We ran PBEsol on Sn₃GeSi₉C (Cm, no. 8) and found that its volume is 21 A^3/atom. When CdSiPAs (Cc, no. 9) is calculated with r²SCAN, the volume is 23 A^3/atom.